First-principles data

When Ca6Si2O [P2_1/c, #14] is calculated with DD-r²SCANH, the offset of the lowest direct gap above the band gap computed with DD-r²SCANH is 0.35 eV.
When rubidium aluminate [Fd-3m, #227] is calculated with r2SCAN, the mass density is 3.71 g/cc, the energy above the convex hull of competing phases is 22 meV atom⁻¹ and the crystal binding energy relative to isolated atoms is 5.27 eV atom⁻¹.
We ran HSEsol on monoclinic gallium(III) selenide and found that its net magnetic moment μ is 0.0 μ_B/atom.
When Sc3Bi2S [Immm, #71] is calculated with r2SCAN, the mass density is 6.77 g/cc, the energy above the convex hull of competing phases is 106 meV atom⁻¹, the crystal binding energy relative to isolated atoms is 4.44 eV atom⁻¹ and the Fermi-level density of states is 0.40 per eV per atom.
When a CsHg4Ga5Se12(1-10) slab [P1, #1] is calculated with r²SCAN+rVV10, the specific surface energy is 0.4 J m-2.
When monoclinic NbTe2 [C2/m] (scheme: MBD-FI, parts: layers) is calculated with HSE06+MBD-FI (on r²SCAN+D4's structures), the interlayer binding energy (HSE06+MBD-FI) is 30.12 meV Å⁻².
When Sm3AlO6 [R-3, #148] is calculated with r2SCAN, the G is 58 GPa and the Young's modulus E is 155 GPa.
When a Pd13Se2(11-2) slab [P-1, #2] is calculated with r2SCAN, the workfunction is 5.1 eV.
When the neutral point defect Va_{Ca} in Ca2Pd2Cd [Immm, #71] (Ca-rich) is calculated with r2SCAN, the formation energy is 2.4 eV.
We ran RPBE on a PtGaSn(101) slab [P4/nmm, #129] and found that its DFT-RPBE adsorption energy E_ads of H is 0.07 eV, its RPBE Ead(OH) is 0.15 eV and its ΔE(*H) − ΔE(*OH) (GGA-RPBE) is -0.08 eV.
When CrIr7N16 [P1] is calculated with r2SCAN, the net magnetic moment μ is 0.0 μ_B/atom.
We ran r2SCAN on Mg3Ag7In2 [I4/mmm, #139] and found that its mass density is 7.98 g/cc, its energy above the convex hull of competing phases is 1 meV atom⁻¹, its crystal binding energy relative to isolated atoms is 2.65 eV atom⁻¹ and its Fermi-level density of states is 0.25 per eV per atom.
When the (10-2) surface of CdBiSb [P1] is calculated with r²SCAN+rVV10, the specific surface energy is 0.5 J m-2.
When Pd3HgPbSe2 [R-3m, #166] is calculated with r2SCAN, the net magnetic moment μ is 0.0 μ_B/atom.
We ran r2SCAN on SrZn2N2 [P-3m1] and found that its net magnetic moment μ is 0.0 μ_B/atom.
We ran r²SCAN+rVV10 on a Mg2In2Te5(001) slab [C2, #5] and found that its specific surface energy is 0.4 J m-2.